Simulation summary

AlN with dual cation substitution by Ca (8.33%) and Hf (8.33%) in the layered-hexagonal (h-BN-type) phase, layers held planar, ε<sub>xx</sub> = ε<sub>yy</sub> = +3% referred to the wurtzite phase's (0001) plane, one SQS realization, Al<sub>40</sub>Ca<sub>4</sub>Hf<sub>4</sub>N<sub>48</sub> by DFT (r2SCAN) (remark: not checked against measurements) → energy referenced to the wurtzite film 187.6 meV per formula unit
GaN with dual cation substitution by Ca (8.33%) and Si (8.33%) in the layered-hexagonal (h-BN-type) phase, layers held planar, ε<sub>xx</sub> = ε<sub>yy</sub> = -2% referred to the wurtzite phase's (0001) plane, one SQS realization, Ga<sub>40</sub>Ca<sub>4</sub>Si<sub>4</sub>N<sub>48</sub> by r2SCAN+rVV10 (remark: not checked against measurements) → energy referenced to the wurtzite film 633.2 meV per formula unit
planar-constrained hexagonal h-AlN doped with Hf on 6.25% of cation sites and charge-balanced by 2.08% cation vacancies, ε<sub>xx</sub> = ε<sub>yy</sub> = -2% referred to the wurtzite phase's (0001) plane, one SQS realization, Al<sub>44</sub>Hf<sub>3</sub>N<sub>48</sub> by DFT (PBEsol) (remark: not checked against measurements) → energy referenced to the wurtzite film 461.2 meV per formula unit
Al<sub>0.67</sub>Sc<sub>0.33</sub>N, layered hexagonal, buckling suppressed by constraint, Y dopant on 16.7% of cation sites, ε<sub>xx</sub> = ε<sub>yy</sub> = +3% referred to the wurtzite phase's (0001) plane, one SQS realization, Al<sub>24</sub>Sc<sub>16</sub>Y<sub>8</sub>N<sub>48</sub> by r2SCAN+rVV10 (remark: not checked against measurements) → energy referenced to the wurtzite film 65.9 meV per formula unit
GaN, layered hexagonal, buckling suppressed by constraint, In dopant on 8.33% of cation sites, ε<sub>xx</sub> = ε<sub>yy</sub> = -3% referred to the wurtzite phase's (0001) plane, one SQS realization, Ga<sub>44</sub>In<sub>4</sub>N<sub>48</sub> by DFT-LDA (remark: not checked against measurements) → energy referenced to the wurtzite film 686.4 meV per formula unit
AlN with dual cation substitution by Ca (8.33%) and Ti (8.33%) in the layered-hexagonal (h-BN-type) phase, layers held planar, ε<sub>xx</sub> = ε<sub>yy</sub> = +2% referred to the wurtzite phase's (0001) plane, one SQS realization, Al<sub>40</sub>Ca<sub>4</sub>Ti<sub>4</sub>N<sub>48</sub> by HSE06 on r2SCAN+rVV10 geometries (remark: not checked against measurements) → energy referenced to the wurtzite film 231.9 meV per formula unit
layered hexagonal (held flat) AlN with Ca on 16.7% of the cation sites and Hf on 16.7% of the cation sites, clamped to the wurtzite phase's (0001) plane at -2% biaxial strain, one quasi-random Al32Ca8Hf8N48 cell by DFT (PBEsol) (remark: not checked against measurements) → energy referenced to the wurtzite film 396.0 meV per formula unit